DFT results

CuMnPO4 (space group Cmcm) by r2SCAN+U → magnetic moment per atom 0.0 μB/atom
1T-LiTiS2 (space group P-3m1) by DFT (r2SCAN) → shear modulus of elasticity 47 GPa, Young's modulus of elasticity 113 GPa
AuAlS2 (space group R-3m), (01-12) surface by DFT (r2SCAN) → valence band maximum below the vacuum level 6.3 eV
InSbS2 (space group R-3m) by r2SCAN+rVV10, for the best-conducting or the mean polarisation (remark: above a zero of ε1 at 1.59 eV that is too damped to count) → ħω_p of the lowest plasmon (most conductive polarisation or polarisation average) 16.72 eV
MgAg3In3 (space group R3m) by r2SCAN, with independent particles → Im(ñ) of the film at 365 nm 3.29, index of refraction of the film at 365 nm 0.99
CaZrGe2O7 (space group C2) by DFT (r2SCAN) → theoretical Eg 4.9 eV
ordered Sr0.5Ca0.5O2 (space group C2) by r2SCAN's bands fitted to HSE06's (with spin-orbit coupling) → SOC-included HSE06 gap of the input bands 5.12 eV
ScGe2 (space group Cmcm) by DFT (r2SCAN) → upshift of the highest-wavenumber Raman line at 1% compressive linear strain 11.9 cm-1